Computed values

Task: estimate the r2SCAN meta-GGA result for a (101̄0) slab of Dy₂O₂S in P6₃/mmc (another cut of the same face) (remark: may be polar).
Answer: E_surf 2.0 J m⁻²

Q: What does r2SCAN+rVV10 give for a (100) slab of Ra₃SnSi₃Se in Cc?
A: The E_surf is 0.5 J m⁻².

Q: What does r2SCAN meta-GGA give for a (112̄3) slab of Ba₂Pt₃Ag₈Cd₆ in R3̄m?
A: The E_surf is 0.8 J m⁻².

Task: estimate the r2SCAN meta-GGA result for a (101̄2) slab of Mo₂N in P6₃/mmc.
Answer: E_surf 2.8 J m⁻²